Formula	Space group	Theory	E_f [eV atom⁻¹]
YAl2InN4	C2/m	PBEsol	-1.0